First-principles data

[r2SCAN+D3(BJ)] Hf2ZrSn2S10 in No. 8, atomically thin sheet, 1-layer-thick film: formation energy = -1.25 eV per atom
[DFT (PBEsol)] NbSiSb in No. 129, Ga substitutional on Sb, substitution level 1/8: ΔE_sub = 0.15 eV